DFT results

## MgZnNiF6 in P-31c
r2SCAN+U and HSE06 results
ε(0): 5.8

## CoSbS in Pbca
r²SCAN results
ε(0): 26.9

## delta′-SrSiO3 in P21/c
r²SCAN results
ε(0): 9.0
observed: SrSiO3 (C2/c): static permittivity = 7 (approximate value)

## tetragonal As2O5 in P41212
r²SCAN results
ε(0): 9.0

## hexagonal GeNaS7Sm3 in P63
r²SCAN results
ε(0): 15.7

## SrCaAuBi in F-43m
r2SCAN and r2SCAN+rVV10 results
ε(0): 40.1

## rhombohedral Ca4MgTe5 in R-3m
r2SCAN and r2SCAN+rVV10 results
ε(0): 12.9

## orthorhombic Ba2HoInSe5 in Cmc21
r2SCAN and r2SCAN+rVV10 results
ε(0): 13.1